Calculated properties

Within DFT-LDA, Ti7Ni16Si6 (Fm-3m) (compare: mixture) is found to have a computed Kohn–Sham gap in the local-density approximation (LDA) of 0.00 eV.

KPbF3 (R3c) (compare: mixture) was studied in DFT-LDA, where its computed Kohn–Sham gap in the local-density approximation (LDA) equals 3.95 eV.